PET-OMAD-S (machine-learned potential) run on Mg4Hf2Zr2Cu3AgIn4 (space group Cmm2) finished: E_f = -0.1 eV per atom
DFT (PBEsol) run on IrNi2Sb6 (iridium nickel antimonide) (space group P-31m) finished: E_f = -0.2 eV per atom
rev-vdW-DF2 run on SbNS (space group P21/c) finished: E_f = -0.1 eV per atom
hybrid DFT (HSE06) run on SrPbZn2O2S2 (space group P3m1) (remark: doubtful: it includes the strain energy of another functional's geometry) finished: E_f = -1.5 eV per atom
SOGGA run on MgRuO4 (space group P2/c) (remark: doubtful: it includes the strain energy of another functional's geometry) finished: E_f = -1.5 eV per atom
DFT (PBEsol) run on ZrTi3PdAu intermetallic (space group I4/mmm) finished: E_f = -0.4 eV per atom
DFT (LDA) run on Ba3Sr2Pd intermetallic (space group Immm) (remark: doubtful: it includes the strain energy of another functional's geometry) finished: E_f = -0.1 eV per atom
DFT (r2SCAN) run on ordered BaIn0.75Ga0.25Bi (space group P3m1) finished: E_f = -0.8 eV per atom
PET-OMat-S (machine-learned potential) run on Ti2MoC3 (space group Pnma) finished: E_f = -0.6 eV per atom
DFT (r2SCAN) run on Ca2CdAsBi (space group Cmc21) finished: E_f = -1.0 eV per atom
hybrid DFT (HSE06) run on Hf8Sn intermetallic (space group I4/mmm) (remark: doubtful: it includes the strain energy of another functional's geometry) finished: E_f = -0.1 eV per atom
vdW-DF2 run on Au3Sn3BiSb2 (gold tin bismuth antimonide) (space group P1) (remark: doubtful: it includes the strain energy of another functional's geometry) finished: E_f = 0.1 eV per atom
DFT (PBEsol) run on InCu3Au4Sn4 (space group C2/m) finished: E_f = -0.1 eV per atom
DFT (r2SCAN) run on ordered AgZn2Al0.5Ga0.5O4 (space group Amm2) finished: E_f = -1.7 eV per atom
DFT (LDA) run on RbKMgSnTe4 (space group I222) finished: E_f = -0.8 eV per atom
OFR2 run on Au7Ag2 intermetallic (space group P-31m) (remark: doubtful: it includes the strain energy of another functional's geometry) finished: E_f = 0.0 eV per atom
DFT (PBEsol) run on Co8Pt3 intermetallic (space group C2/m) finished: E_f = 0.0 eV per atom
PET-MAD-S 1.6 (machine-learned potential) run on AgZn2GaTe4 (silver zinc gallium telluride) (space group Pm) finished: E_f = -0.4 eV per atom
DFT (LDA) run on LaB2C (space group R-3m) (remark: doubtful: it includes the strain energy of another functional's geometry) finished: E_f = -0.5 eV per atom
DFT (PBEsol) run on FeCo6Ni5 (space group Immm) finished: E_f = 0.0 eV per atom
SCAN+rVV10 run on Cs2SnBr3ClI2 (space group Fmm2) (remark: doubtful: it includes the strain energy of another functional's geometry) finished: E_f = -1.5 eV per atom
hybrid DFT (HSE06) run on In5As2Sb3 (space group Imm2) (remark: doubtful: it includes the strain energy of another functional's geometry) finished: E_f = -0.3 eV per atom
hybrid DFT (HSE06) run on LaBi2Sb2 (space group Cmcm) (remark: doubtful: it includes the strain energy of another functional's geometry) finished: E_f = -0.5 eV per atom
MS0 run on Sb6STe8 (space group Cm), nanosheet, 1 layer (remark: doubtful: it includes the strain energy of another functional's geometry) finished: E_f = -0.1 eV per atom